DFT results

crystal, space group, case, functional, remark, result
AgAlSnS4, Imma, electrons, HSE06+SOC, -, "S (900 K, doping 1e+18 cm⁻³) -464 μV K⁻¹; S (900 K, doping 1e+19 cm⁻³) -272 μV K⁻¹; S (900 K, doping 1e+20 cm⁻³) -127 μV K⁻¹"
TlBS3, P21/c, electrons, HSE06+SOC, -, "S (900 K, doping 1e+18 cm⁻³) -691 μV K⁻¹; S (900 K, doping 1e+19 cm⁻³) -493 μV K⁻¹; S (900 K, doping 1e+20 cm⁻³) -299 μV K⁻¹; S (900 K, doping 1e+21 cm⁻³) -125 μV K⁻¹"
potassium tetrahydridozincate, "Pnma, orthorhombic", mobile holes (h⁺), HSE06+SOC, -, "S (900 K, doping 1e+18 cm⁻³) 762 μV K⁻¹; S (900 K, doping 1e+19 cm⁻³) 564 μV K⁻¹; S (900 K, doping 1e+20 cm⁻³) 366 μV K⁻¹; S (900 K, doping 1e+21 cm⁻³) 173 μV K⁻¹"
silver hexafluorotantalate, "P4_2/mcm, tetragonal", mobile holes (h⁺), r²SCAN+SOC, "The holes are so heavy that they may hop rather than move in bands, which the calculation assumes", "S (900 K, doping 1e+18 cm⁻³) 852 μV K⁻¹; S (900 K, doping 1e+19 cm⁻³) 653 μV K⁻¹; S (900 K, doping 1e+20 cm⁻³) 455 μV K⁻¹; S (900 K, doping 1e+21 cm⁻³) 255 μV K⁻¹"
tellurium, "R-3, rhombohedral", mobile holes (h⁺), r²SCAN+SOC, "The undoped crystal's own electrons and holes change the coefficient by 10 μV/K or more up to 10¹⁸ per cm³ at 600 K and up to 10²⁰ at 900 K, and the second set's often at heavier doping and lower temperature too. Those values hang on the gap, and on giving electrons and holes the same relaxation time. r2SCAN usually makes a gap too narrow. HSE06 gives these bands a gap of 0.77 eV", "S (900 K, doping 1e+18 cm⁻³) 60 μV K⁻¹; S (900 K, doping 1e+19 cm⁻³) 217 μV K⁻¹; S (900 K, doping 1e+20 cm⁻³) 324 μV K⁻¹; S (900 K, doping 1e+21 cm⁻³) 146 μV K⁻¹"
yttrium hafnate pyrochlore, -, mobile holes (h⁺), HSE06+SOC, -, "S (900 K, doping 1e+18 cm⁻³) 800 μV K⁻¹; S (900 K, doping 1e+19 cm⁻³) 601 μV K⁻¹; S (900 K, doping 1e+20 cm⁻³) 404 μV K⁻¹; S (900 K, doping 1e+21 cm⁻³) 210 μV K⁻¹"
Ruddlesden-Popper barium orthoplumbate, "I4/mmm, tetragonal", n-type conduction, r²SCAN+SOC, -, "S (900 K, doping 1e+18 cm⁻³) -549 μV K⁻¹; S (900 K, doping 1e+19 cm⁻³) -352 μV K⁻¹; S (900 K, doping 1e+20 cm⁻³) -173 μV K⁻¹; S (900 K, doping 1e+21 cm⁻³) -68 μV K⁻¹"
ZnCdTeSe, "R3m, rhombohedral", mobile holes (h⁺), HSE06+SOC, -, "S (900 K, doping 1e+18 cm⁻³) 588 μV K⁻¹; S (900 K, doping 1e+19 cm⁻³) 392 μV K⁻¹; S (900 K, doping 1e+20 cm⁻³) 216 μV K⁻¹; S (900 K, doping 1e+21 cm⁻³) 83 μV K⁻¹"
tetragonal double perovskite GaSr2SbO6, -, n-type conduction, HSE06+SOC, -, "S (900 K, doping 1e+18 cm⁻³) -477 μV K⁻¹; S (900 K, doping 1e+19 cm⁻³) -282 μV K⁻¹; S (900 K, doping 1e+20 cm⁻³) -113 μV K⁻¹"
B2AsP, "I-42d, tetragonal", n-type conduction, HSE06+SOC, -, "S (900 K, doping 1e+18 cm⁻³) -658 μV K⁻¹; S (900 K, doping 1e+19 cm⁻³) -461 μV K⁻¹; S (900 K, doping 1e+20 cm⁻³) -269 μV K⁻¹; S (900 K, doping 1e+21 cm⁻³) -112 μV K⁻¹"
glaserite-type V2LuK3O8, -, n-type conduction, HSE06+SOC, -, "S (900 K, doping 1e+18 cm⁻³) -766 μV K⁻¹; S (900 K, doping 1e+19 cm⁻³) -568 μV K⁻¹; S (900 K, doping 1e+20 cm⁻³) -371 μV K⁻¹; S (900 K, doping 1e+21 cm⁻³) -182 μV K⁻¹"
paraelectric tin thiohypodiphosphate, -, n-type conduction, r²SCAN+SOC, -, "S (900 K, doping 1e+18 cm⁻³) -633 μV K⁻¹; S (900 K, doping 1e+19 cm⁻³) -435 μV K⁻¹; S (900 K, doping 1e+20 cm⁻³) -240 μV K⁻¹; S (900 K, doping 1e+21 cm⁻³) -78 μV K⁻¹"
tantalum pentoxide, "Cm, monoclinic", mobile holes (h⁺), HSE06+SOC, -, "S (900 K, doping 1e+18 cm⁻³) 836 μV K⁻¹; S (900 K, doping 1e+19 cm⁻³) 637 μV K⁻¹; S (900 K, doping 1e+20 cm⁻³) 439 μV K⁻¹; S (900 K, doping 1e+21 cm⁻³) 244 μV K⁻¹"
Cd3HgS4, "Pmn2_1, orthorhombic", mobile holes (h⁺), HSE06+SOC, -, "S (900 K, doping 1e+18 cm⁻³) 722 μV K⁻¹; S (900 K, doping 1e+19 cm⁻³) 524 μV K⁻¹; S (900 K, doping 1e+20 cm⁻³) 328 μV K⁻¹; S (900 K, doping 1e+21 cm⁻³) 146 μV K⁻¹"
AgGeF5, "C2/c, monoclinic", n-type conduction, r²SCAN+SOC, -, "S (900 K, doping 1e+18 cm⁻³) -560 μV K⁻¹; S (900 K, doping 1e+19 cm⁻³) -363 μV K⁻¹; S (900 K, doping 1e+20 cm⁻³) -177 μV K⁻¹"
NaGe2N3, Cmc21, holes, r²SCAN+SOC, -, "S (900 K, doping 1e+18 cm⁻³) 849 μV K⁻¹; S (900 K, doping 1e+19 cm⁻³) 650 μV K⁻¹; S (900 K, doping 1e+20 cm⁻³) 452 μV K⁻¹; S (900 K, doping 1e+21 cm⁻³) 254 μV K⁻¹"